LDA on r²SCAN+rVV10 geometries run on short-circuited TiN(111)/Hf0.5Zr0.5O2(001)/TiN(111) capacitor with a polar Pca2_1 film and Ti-terminated electrodes, 8 cation planes thick, ordered alloy, rock-salt TiN strained to fit the film, abrupt single-domain model, polarization counted from cubic fluorite, polarized from bottom to top, with one added O atom between cation planes 1 and 2 from the bottom, one per 79 Å², neutral cell (remark: not checked against measurements; the film became distorted at an interface) finished: formation energy of the added O (relative to O2 at 0 K, uncorrected) = -2.86 eV